Calculated properties

formula  case  functional  remark  thermochemical threshold E_th(0 K) [eV]
reaction SbFBr(g) + e⁻ → SbF⁺(g) + Br(g) + 2e⁻  -  r²SCAN-D4//ωB97X-D3(BJ)  not checked against measurements  11.63
gas-phase dissociative electron attachment e⁻ + GeH3(NHMe) → GeH2(NHMe)⁻ + H  -  CCSD(T)//ωB97X-D3(BJ)  not checked against measurements  1.96
the gas-phase dissociative electron attachment e⁻ + SbCl5 → SbCl4 + Cl⁻  -  ωB97M-V//ωB97X-D3(BJ)  not checked against measurements  -1.18
formation of the Nb(NH₂)⁺/NH₂⁻ ion pair in electron collisions with free Nb(NH₂)₂ molecules  -  CCSD(T)//ωB97X-D3(BJ)  not checked against measurements  9.98
the gas-phase dissociative ionization e⁻ + Ga(OEt)3 → Ga(OEt)2⁺ + OEt + 2 e⁻  -  PBE0-D3(BJ)//ωB97X-D3(BJ)  not checked against measurements; a structure keeps a stray imaginary mode  10.48
the gas-phase dissociative ionization e⁻ + CF2Cl2 → CF2Cl + Cl⁺ + 2 e⁻  -  ωB97M-V//ωB97X-D3(BJ)  -  16.50
the gas-phase ion-pair formation e⁻ + CuHF → CuH⁺ + F⁻ + e⁻  -  CCSD(T)//ωB97X-D3(BJ)  not checked against measurements  9.46
gas-phase dissociative ionization e⁻ + WCl5(NEtMe) → WCl5 + NEtMe⁺ (rearranged) + 2 e⁻  -  r²SCAN-D4//ωB97X-D3(BJ)  not checked against measurements  7.58
gas-phase dipolar dissociation e⁻ + InH₃(C₂H₄) → InH₃⁻ + C₂H₄⁺ + e⁻  -  PBE0-D3(BJ)//ωB97X-D3(BJ)  not checked against measurements  9.98
gas-phase dissociative ionization e⁻ + SnMe(OH)3 → Sn(OH)3⁺ + CH3 + 2 e⁻  -  r²SCAN-D4//ωB97X-D3(BJ)  not checked against measurements  10.75
dissociative electron attachment to gas-phase NSi₂H₆ yielding H⁻ and SiH₃NSiH₂  parent molecule: disilylaminyl radical  CCSD(T)//ωB97X-D3(BJ)  not checked against measurements  0.94
gas-phase dipolar dissociation e⁻ + Mo(CO)₃(NH₃) → Mo(CO)₂(NH₃)⁻ + CO⁺ + e⁻  -  PBE0-D3(BJ)//ωB97X-D3(BJ)  not checked against measurements  15.98
dissociative electron attachment to gas-phase TiHF yielding H⁻ and TiF  -  B2GP-PLYP-D3(BJ)//ωB97X-D3(BJ)  not checked against measurements  2.25
the gas-phase dissociative electron attachment e⁻ + LaI2(OH) → LaI(OH)⁻ + I  -  PBE0-D3(BJ)//ωB97X-D3(BJ)  not checked against measurements  3.01
the gas-phase dissociative electron attachment e⁻ + Ru(NH2)3 → Ru(NH2)2⁻ + NH2  -  PBE0-D3(BJ)//ωB97X-D3(BJ)  not checked against measurements; a structure keeps a stray imaginary mode  2.27
the gas-phase dissociative ionization e⁻ + InH(OiPr) → In(OiPr) + H⁺ + 2 e⁻  -  CCSD(T)//ωB97X-D3(BJ)  not checked against measurements  14.42
dissociative ionization of gaseous YOF into YF + O⁺ + 2 e⁻ by electron impact  -  ωB97M-V//ωB97X-D3(BJ)  not checked against measurements  19.84
the gas-phase dissociative ionization e⁻ + ZnEt2(OH2) → ZnEt(OH2)⁺ + C2H5 + 2 e⁻  -  B2GP-PLYP-D3(BJ)//ωB97X-D3(BJ)  not checked against measurements  8.25
the gas-phase dissociative ionization e⁻ + TaCl(NMe2) → Ta(NMe2)⁺ + Cl + 2 e⁻  -  CCSD(T)//ωB97X-D3(BJ)  not checked against measurements; a ground state's spin is unsure  11.65
gas-phase dissociative attachment (e + Ni(CO)(PH₃) → PH₃ + Ni(CO)⁻)  -  CCSD(T)//ωB97X-D3(BJ)  not checked against measurements; some of this molecule's thresholds have a large triples correction  0.85
gas-phase ion-pair dissociation e⁻ + C₂F₃Br → C₂F₃⁺ + Br⁻ + e⁻  parent molecule: bromotrifluoroethylene  PBE0-D3(BJ)//ωB97X-D3(BJ)  not checked against measurements; a ground state's spin is unsure  10.04
gas-phase ion-pair dissociation e⁻ + CFClBr → CClBr⁺ + F⁻ + e⁻  -  r²SCAN-D4//ωB97X-D3(BJ)  not checked against measurements  9.85
gas-phase dissociative ionization e⁻ + PMe2(NHtBu) → PMe(NHtBu) + CH3⁺ + 2 e⁻  -  PBE0-D3(BJ)//ωB97X-D3(BJ)  not checked against measurements  12.84
dissociative ionization of gaseous SnFI₂ into SnI₂ + F⁺ + 2 e⁻ by electron impact  -  PBE0-D3(BJ)//ωB97X-D3(BJ)  not checked against measurements  20.53
the gas-phase dissociative ionization e⁻ + MoO2Me → Mo(O)Me⁺ + O + 2 e⁻  -  B2GP-PLYP-D3(BJ)//ωB97X-D3(BJ)  not checked against measurements  14.21
the gas-phase dissociative ionization e⁻ + W(NH2) → W + NH2⁺ + 2 e⁻  -  B2GP-PLYP-D3(BJ)//ωB97X-D3(BJ)  not checked against measurements; includes a large, rough spin-orbit shift; a ground state's spin is unsure  15.04
gas-phase dissociative electron attachment e⁻ + ZnH(iPr) → Zn(iPr)⁻ + H  -  PBE0-D3(BJ)//ωB97X-D3(BJ)  not checked against measurements  2.36
gas-phase dissociative ionization e⁻ + OsMe4 → OsMe3 + CH3⁺ + 2 e⁻  -  PBE0-D3(BJ)//ωB97X-D3(BJ)  not checked against measurements  12.94
gas-phase dissociative electron attachment e⁻ + SiF2(NMe2) → SiF2⁻ + NMe2  -  CCSD(T)//ωB97X-D3(BJ)  not checked against measurements  1.81
gas-phase dissociative ionization e⁻ + VO(OMe)2 → VO(OMe) + OCH3⁺ (rearranged) + 2 e⁻  -  B2GP-PLYP-D3(BJ)//ωB97X-D3(BJ)  not checked against measurements  11.70
the gas-phase ion-pair formation e⁻ + MoO2(NH2) → MoO(NH2)⁺ + O⁻ + e⁻  -  PBE0-D3(BJ)//ωB97X-D3(BJ)  not checked against measurements  12.65
the gas-phase dissociative electron attachment e⁻ + Si(CH2Ph)F3 → SiF3⁻ + CH2Ph  -  B2GP-PLYP-D3(BJ)//ωB97X-D3(BJ)  not checked against measurements; spin-contaminated  1.53